Simulation summary

According to transition-state theory on r²SCAN+rVV10, the reaction O-H* + Hf(NMe2)4 → O-Hf(NMe2)3* + HNMe2 (Hf(NMe2)4 = tetrakis(dimethylamido)hafnium) at a full inhibitor layer of acetylacetone (enol) (bound by Hacac + OH* → C5H7O2* + H2O; 2.0 per nm²) on a-TiO2 slab with 4.1 surface OH per nm² (supercell area 1.46 nm², p_gas = 10 Pa) (remark: not checked against measurements; one patch of a glass that a learned potential made; with estimated vibrations) has an activation energy for reaction out of the adsorbed state from the Arrhenius equation at 250 °C of 0.69 eV, a log10(ν / s⁻¹) of the reaction out of the adsorbed state at 250 °C of 13.1, a log10(k/s⁻¹) from the adsorbed state at 250 °C of 6.4, a log10 k_r (reverse reaction, k_r in s⁻¹) at 250 °C of -0.3 and a log10 of the reaction probability at 250 °C of -6.0.
According to PBE0-D3(BJ)//ωB97X-D3(BJ), electron-impact cracking of SnHBr3 gas to SnHBr2⁺ + Br + 2e⁻ (remark: not checked against measurements) has a thermochemical threshold E_th(0 K) of 11.09 eV.
According to transition-state theory on HSE06-D3(BJ)//r²SCAN+rVV10 with a ωB97M-V cluster correction, the etch step (*Ge)3GeH + H2(g) → (*Ge)2GeH2 + *GeH (H2 breaking the Ge-Ge back bond) on slab of Ge(111) whose top-layer atoms are each capped with one H (1.25 nm² supercell) (remark: r2SCAN+rVV10 missed its lab check on barriers) has a log₁₀[r(1 Torr, 25 °C)/s⁻¹] for reaction from the gas phase (r per free site) of -44.6, a log₁₀[r(1 Torr, 250 °C)/s⁻¹] for reaction from the gas phase (r per free site) of -23.4 and a log₁₀[r(1 Torr, 600 °C)/s⁻¹] for reaction from the gas phase (r per free site) of -12.2.
According to r2SCAN, a Ga atom (bonded to 4 O; 2.80 Å from the defect) at interstitial H (charge +1; as a hydroxyl; nearest metals In at 2.6 Å, In at 2.6 Å, Ga at 2.8 Å, Zn at 3.1 Å and In at 3.1 Å) in low-density a-InGaZnO4 (ρ = 5.53 g/cm³) (remark: not checked against measurements; a learned potential made the glass; includes a lasting rearrangement of the glass; without the cell's charged background, about 0.2 eV higher per unit of positive charge; with the core hole its sign may differ) has a Ga 1s binding energy shift in the initial-state approximation, relative to the Ga mean in the pristine film of 0.33 eV and a change in the atom's initial-state Ga 1s binding energy on introducing the defect of 0.05 eV.
According to r²SCAN + Boltzmann transport with electron-phonon scattering, L12 Al3Sc (remark: this method missed its lab check) has a ρ_ph(295 K) of 6.12 μΩ-cm and an electron mean free path at 295 K, ρλ/ρ_ph of 21.5 nm.
At the HISS level, missing O atom with S added, near the boundary of amorphous HfO2 on amorphous InGaZn4O7 (0.2 Å from interface 1 on the amorphous HfO2 side) (remark: one site in one model; includes a wider rearrangement of the stack; not checked against measurements) shows a binding energy with respect to atomic S (positive = exothermic binding), q = +1 → +1 of 3.30 eV.
At the r²SCAN-D4//ωB97X-D3(BJ) level, the gas-phase dissociation SnF4(OMe2) → SnF3(OMe2) + F (remark: not checked against measurements) shows a 0 K bond dissociation energy of 4.71 eV.
According to transition-state theory with Eckart tunneling on PW6B95-D3(BJ)//ωB97X-D3(BJ), the abstraction reaction BBr3 + SiCl3 → BBr2 + SiBrCl3 in the gas phase has a log10 rate constant (cm3 molecule-1 s-1, 100 °C, high-P limit) of -21.0, a log10 rate constant (cm3 molecule-1 s-1, 200 °C, high-P limit) of -19.8, a log10 rate constant (cm3 molecule-1 s-1, 300 °C, high-P limit) of -19.0 and a log10 rate constant (cm3 molecule-1 s-1, 400 °C, high-P limit) of -18.4.
At the ωB97M-V//ωB97X-D3(BJ) level, the GeH(OH) + OH⁺ product channel in the gas-phase dissociation of GeH(OH)2⁺ (remark: not checked against measurements) shows a dissociation energy at 0 K of 8.21 eV.
According to r²SCAN + T-matrix and Boltzmann transport, a Sb_As center in c-BAs (electrically neutral, 1x10^20 defects/cc) (remark: this method missed its lab check) has a ⟨τ_ph-def⁻¹⟩ at 1.5 THz of 0.11 ns⁻¹, a ⟨τ_ph-def⁻¹⟩ at 2 THz of 0.43 ns⁻¹, a ⟨τ_ph-def⁻¹⟩ at 3 THz of 4.6 ns⁻¹, a ⟨τ_ph-def⁻¹⟩ at 4 THz of 57 ns⁻¹, a ⟨τ_ph-def⁻¹⟩ at 6 THz of 32 ns⁻¹ and a ⟨τ_ph-def⁻¹⟩ at 8 THz of 20 ns⁻¹.
According to r2SCAN, the 30° Shockley partial dislocation in ZnTe [No. 216] (Burgers vector 1/6⟨112⟩, line along ⟨110⟩, glide plane (111), core structure: glide set, unreconstructed, dipole array with cores 20 Å apart) (remark: not checked against measurements) has a shortest Zn–Te bond in the Zn dislocation core of 2.56 Å and a maximum Zn–Te bond length at the Zn core of 2.72 Å.
At the rev-vdW-DF2//r²SCAN+rVV10 level, the reaction SiH2* → SiH* + H* (decomposition of an adsorbed fragment; the group's H moves to a surface Si atom that is bonded to its site) bridging neighbouring atoms of two dimers in one row (Si and Si) on otherwise clean Si (001)-2×1 surface with −1.5% in-plane lattice strain (surface cell area 2.29 nm²) (remark: not checked against measurements) shows a reaction energy into the product at the optimal site identified of -0.55 eV.
According to ωB97M-V//ωB97X-D3(BJ), gaseous SbHBr2 (name: dibromohydridoantimony) has a contribution of bromine 4p atomic orbitals to the molecular orbital that loses an electron on vertical ionization of 50 %, a contribution of antimony 5p atomic orbitals to the molecular orbital that loses an electron on vertical ionization of 27 %, a contribution of antimony 5s atomic orbitals to the molecular orbital that loses an electron on vertical ionization of 12 %, a contribution of hydrogen 1s atomic orbitals to the molecular orbital that loses an electron on vertical ionization of 9 % and a root-mean-square radius of the orbital emptied on vertical ionisation of 2.2 Å.
At the harmonic transition-state theory on r²SCAN+rVV10//rev-vdW-DF2 level, the reaction AlH(N(CH3)3)* → AlH* + N(CH3)3* on Al/Ir-terminated IrAl(110) (remark: the same calculation in rev-vdW-DF2 missed its lab check on barriers; a bond is so stretched that an adsorbate may be little more than its pieces; the saddle has no imaginary mode on a rigid slab) shows a log10(k_f/s⁻¹) at 200 °C of 0.8, a log10(k_f/s⁻¹) at 300 °C of 2.8 and a log10(k_f/s⁻¹) at 400 °C of 4.2.
At the ωB97M-V/SMD//B3LYP-D4 with no outer waters level, the substitution step from [Ru(OH)4(H2O)2] + NH3 to [Ru(NH3)(OH)4(H2O)] + H2O in water (remark: not checked against measurements, and ωB97M-V/SMD's mean absolute error on binding constants is 8.1 log units) shows a logarithm of the equilibrium constant (log_10 K) at 25 °C of 8.1 and a ΔG° of reaction at 25 °C of -46.1 kJ mol⁻¹.
According to scalar-relativistic r²SCAN, an isolated pair of neutral Li and Pb atoms (lowest electronic state found, positive if the Pb end is positive) has a dipole moment function μ(R) at R = 1.5 Å of -1.63 D, a dipole moment function μ(R) at R = 1.6 Å of -2.33 D, a dipole moment function μ(R) at R = 1.8 Å of -3.28 D, a dipole moment function μ(R) at R = 2 Å of -3.91 D and a dipole moment function μ(R) at R = 2.2 Å of -4.44 D.
According to ωB97M-V/SMD//B3LYP-D4, the aqueous scission of the silicon–oxygen bond in Si(OH)2F-OSi(OH)3 (a molecular model for SiO2) by H3PO4 in the presence of H3O⁺ (3 extra explicit H2O, [preassociated etchant] = 1 M, associative mechanism) (remark: this method missed its lab check) has a gas-phase electronic energy component of the Gibbs free energy of activation at 25 °C of -38.0 kJ mol⁻¹, a continuum solvation contribution to the Gibbs energy of activation at 25 °C of 20.1 kJ mol⁻¹, a zero-point vibrational energy (ZPVE) contribution to the Gibbs energy of activation at 25 °C of 7.8 kJ mol⁻¹, a thermal enthalpy component of the free energy barrier at 25 °C of -6.4 kJ mol⁻¹ and an entropy term (-TΔS) of the free energy barrier at 25 °C of 71.8 kJ mol⁻¹.
According to LC-ωPBE-D3(BJ)/SMD//B3LYP-D4, the attack of F⁻(aq) that cleaves the Y–O linkage in Y(OH)2(H2O)–OSi(OH)3 (a molecular model of yttrium silicate) (3 additional explicit water molecules, 1 M etchant, pathway in which the metal first binds the incoming group) (remark: this method missed its lab check; in ωB97M-V/SMD it lies below a neighboring minimum, so is no barrier from that side; the vibrations don't confirm a saddle; includes the metal's uptake of water; the metal may hold too few waters; forms with a further bridge, which can be much lower, were left out) has a Gibbs free energy of TS3 (Y-O bond cleavage) relative to the separated reactants at 25 °C of -10.8 kJ mol⁻¹.
According to r²SCAN+rVV10, SO2 adsorbed on α-cristobalite SiO2(101) with 4.9 single silanols per nm² (coverage 0.61 per nm², intact) has a d_min(H···O) for O-H···O hydrogen bonds donated by the surface of 1.95 Å and a maximum adsorption-induced S–O bond length change of 0.007 Å.
According to r2SCAN, an In atom (with a share of the trapped electrons; neighbours O at 2.09, 2.12 and 2.15 Å; nearest metal Zn at 2.65 Å; 2.56 Å from the defect) at interstitial H (charge -1; as a hydroxyl; nearest metals In at 2.5 Å, In at 2.6 Å, Zn at 2.6 Å, Zn at 2.8 Å and In at 2.9 Å) in amorphous In-Ga-Zn oxide (In:Ga:Zn = 1:1:2) (remark: such values missed their lab check, which had only other elements; a learned potential made the glass; metals trap two of the electrons, and in HSE06 such forms are almost never as stable as charge +1) has a C_Q(¹¹⁵In) of 267 MHz and an electric field gradient asymmetry parameter of 0.48.
According to r2SCAN, zinc blende GaN with Zn on 12.5% of the cation sites and Ti on 12.5% of the cation sites (stress-free, one quasi-random Ga36Zn6Ti6N48 cell) (remark: the same calculation in HSE06 missed its lab check) has a calculated band gap (counting any defect levels) of 2.07 eV.
At the PBEsol level, Ag at the Σ5 (310)[001] symmetric tilt grain boundary in fcc Cu (1.24 solute atoms per nm²) (remark: the same calculation in r2SCAN missed its lab check) shows a solute segregation energy from its most stable site in bulk Cu to the most favourable segregation site (negative for exothermic segregation) of -0.77 eV.
According to RPBE + Boltzmann transport, CrB-type HfAl [Cmcm] (remark: the same calculation in r2SCAN missed its lab check) has an a-axis phonon-limited resistivity at 673 K of 38.2 μΩ-cm, a b-axis phonon-limited resistivity at 673 K of 110 μΩ-cm, a c-axis phonon-limited resistivity at 673 K of 91.6 μΩ-cm and an orientationally averaged phonon-limited resistivity at 673 K of 65.0 μΩ-cm.
According to one-shot HSE06 on r²SCAN+rVV10 orbitals and geometries, a free-standing (210) film of 16 cation layers cut from rock salt (Fm-3m) MgO (2×1 cell, with 2 HF taken up on each face per 39 Å² cell) (remark: not checked against measurements) has a surface energy (mean of both faces, relative to the crystal and free HF at 0 K) of -0.35 J m-2, an energy relative to the bulk rock salt (Fm-3m) phase and free HF at 0 K of -54.2 meV per cation and a [E(slab + n HF) − E(bare slab) − n E(HF)]/n of -2.560 eV.